DFT results

Si3H8(ads) → SiH3SiH2(ads) + SiH3(ads) on Mo3Si(110) (Si termination, I precoverage 5.9 nm⁻²), in-plane cell area 1.35 nm²; harmonic transition-state theory on RPBE//rev-vdW-DF2 (remark: the layer rearranges into a higher form than its reference, and a lower one may exist; no saddle, and the path may rise further); log10 of the reaction probability per collision from the gas (300 °C, if the layer doesn't block it): -33.2
the aqueous cleavage of the Si-Br bond of SiH3-Br by HF2⁻, 3 further explicit waters, etchant at 1 mol/L, associative path; ωB97M-V/SMD//B3LYP-D4 (remark: this method missed its lab check; rough, as its top isn't a saddle); Gibbs energy barrier at 25 °C (largest rise from the reactants or any minimum reached first): 23.9 kJ/mol; log10 of the Eyring rate per bond in s⁻¹ (25 °C, 1 mol/L of etchant): 8.6; log10 of the second-order Eyring rate constant per bond in L mol⁻¹ s⁻¹ (25 °C, dilute limit): 8.6